Simulation summary

Compound, Symmetry, Case, Functional, Remark, Calculated largest energy gap near the Fermi level [eV], Calculated E_gap (HOMO-LUMO) [eV]
HgCd₅S₂Se₄, #143, "gold substitutional on cadmium (Au_Cd) (next to 1 S and 3 Se), substituted fraction x = 1/15", DD-PBE0, doubtful, 0.474, 0.474
In₃P₂O₈, #220, "silicon substitutional on phosphorus (Si_P), substituted fraction x = 1/8", DFT-PBEsol, -, 2.772, 0.000